| Crystal | System | Functional | Remark | Fraction of sites with stable charge state +1 [%] |
|---|---|---|---|---|
| an O vacancy holding one H in amorphous In-Sn-Zn oxide (In:Sn:Zn = 1:1:1) | 12 sampled sites that can trap electrons, Fermi level at the conduction band minimum | HSE06 | a learned potential made the glass; not checked against measurements | 100 |
| O vacancy capturing one H in amorphous In-Mg-O (In:Mg = 5:1) | 6 sampled sites that can trap electrons, Fermi level at the conduction band minimum | HSE06 | a learned potential made the glass; not checked against measurements | 100 |
| H interstitial in amorphous In-Ge-O (In:Ge = 5:1) | 18 sampled sites that can trap electrons, Fermi level at the conduction band minimum | HSE06 | a learned potential made the glass; not checked against measurements | 100 |
| an O vacancy holding one H in amorphous In-W oxide (In:W = 14:1) | 9 sampled sites that can trap electrons, Fermi level at the conduction band minimum | HSE06 (relaxed in HSE06) | a learned potential made the glass; not checked against measurements; single trapped electrons weren't searched, and may be lower in hybrids | 100 |